Simulation summary

Crystal & Space group & Theory & Colour CIELAB (L*) & Colour CIELAB (a*) & Colour CIELAB (b*) & Colour CIELAB (C*) \\
\hline
PdCuZn & #11 & r2SCAN & 82 & -1 & 5 & 5 \\
NbCrSi4 & #12 & r2SCAN & 76 & -2 & 1 & 2 \\
SbAs & R3m & r2SCAN+rVV10 & 84 & 1 & -6 & 6 \\
Ta4CrMn3 & P4/mmm & r2SCAN & 80 & 0.00 & -2 & 2 \\
Nb3W4Cr & #123 & r2SCAN & 82 & -1 & 5 & 5 \\
CrSnO2 & R-3m & r2SCAN+U & 84 & -1 & 12 & 12 \\
Y8AsP3Se4 & #166 & r2SCAN & 47 & -9 & -16 & 19 \\
CaMg4Au2 & #136 & r2SCAN & 91 & -2 & 2 & 3 \\
MgNiBi & P4/nmm & r2SCAN & 69 & -1 & -6 & 6 \\
CuZnAl2 & #166 & r2SCAN & 90 & 2 & 2 & 3 \\
LaGeSi & #119 & r2SCAN & 79 & 4 & 7 & 8 \\
Sc4NiRh2 & #166 & r2SCAN & 74 & 6 & 14 & 15 \\
La5RuSn3 & P63/mcm & r2SCAN & 76 & 0.00 & -1 & 1 \\
LaPdZn3 & #194 & r2SCAN & 81 & 0.00 & 4 & 4 \\
Ba2Rh2SnSi & #99 & r2SCAN+rVV10 & 68 & 6 & 0.00 & 6 \\
CuPtSe4 & #10 & r2SCAN & 77 & -1 & 2 & 2 \\